Computed values

crystal & space group & case & method & result & lab value \\
\hline
Fe2O3 & P-1 & - & r²SCAN+U & density 4.85 g/cm³ & Fe2O3 (haematite (α), R-3c): density = 5.3 g/cm³ \\
Th2Co9Ni8 & R-3m & transition: Curie & r²SCAN linear response, Monte Carlo & Curie temperature from linear-response exchange parameters 1390 K & - \\
Na4LiAu3O4 & Pmn21 & - & r²SCANh & net magnetic moment μ 0.00 μ_B/atom & - \\
MnRhSn & No. 194 & - & r2SCAN & volume 16.6 Å³/atom & - \\